DFT results

TaOSe (Cmmm, No. 65) by DFT (LDA) (remark: doubtful: it includes the strain energy of another functional's geometry) -> formation energy -1.70 eV/atom